DFT results

## WTiNbSi6 [P2]
PET-OMAD-S (machine-learned potential) results
polycrystalline shear modulus in the Voigt-Reuss-Hill approximation: 123.1 GPa
Young's modulus E in the Hill approximation: 297.5 GPa
ν (Hill average): 0.208
longitudinal sound speed in the polycrystalline material: 7.117 km s⁻¹
polycrystalline transverse sound velocity: 4.320 km s⁻¹
Θ_D (elastic): 592.6 K

## ScTaN2F2 [P-4m2]
GW (G0W0 from PBE) results
calculated VBM–CBM gap: 3.81 eV

## NbP [P-6m2]
GGA-PBE results
density: 6.407 g/cm³
average nearest-neighbour interatomic distance: 2.547 Å
lattice parameter a: 3.332 Å
length of lattice vector c: 3.340 Å
mean bond length between the Nb site and its 6 nearest neighbours: 2.547 Å
experiment: NbP (tetragonal, I41md): density = 6.5 g/cm³ (298 K)

## ordered ZnTe0.5S0.25Se0.25 [Amm2], under 2 GPa pressure
GGA-PBEsol results
mean atomic volume: 23.5 Å³/atom

## HfZrPbBaO6 [P4mm], under 5 GPa pressure
GGA-PBEsol results
effective mass of electrons: 0.48 mₑ

## Fe3RhN [Pm-3m]
r²SCAN results
N(E) within ~0.2 eV of E_F: 0.654 states/eV per atom
degree of spin polarisation around E_F: -77.90 %
highest spin moment of any atom: 2.913 μ_B

## Si [P63/mmc]
LDA results
remark: doubtful
avg. Fermi velocity v_F: 14.00 10⁵ m/s

## GaBiO3 [I4/mcm], at the lattice parameters of BiAlO3
mBJ results
effective mass of electrons: 0.30 mₑ

## Cu2Ba3As4 [C2/m]
PET-OMat-S (machine-learned potential) results
polycrystalline shear modulus in the Voigt-Reuss-Hill approximation: 23.76 GPa
Young's modulus E in the Hill approximation: 59.04 GPa
ν (Hill average): 0.243
longitudinal sound speed in the polycrystalline material: 3.555 km s⁻¹
polycrystalline transverse sound velocity: 2.072 km s⁻¹
Θ_D (elastic): 225.4 K

## ordered Sn0.5Si0.5O2 [Pnc2], sheared by +2.25% between the [001] and [010] axes
PBE0 results
calculated min. direct gap: 4.653 eV

## WGeSi [Amm2], +2% uniaxial strain parallel to [010]
GGA-PBE results
strain-induced change in total energy: 6.592 meV per atom
stress along the uniaxial loading direction (positive for tension): 7.290 GPa

## AlLaO3 [I4/mcm]
GGA-PBE results
lattice parameter a: 5.390 Å
length of lattice vector c: 7.674 Å
density: 6.372 g/cm³
average nearest-neighbour interatomic distance: 2.043 Å
experiment: AlLaO3 (rhombohedral perovskite, R-3c): density = 6.51 g/cm³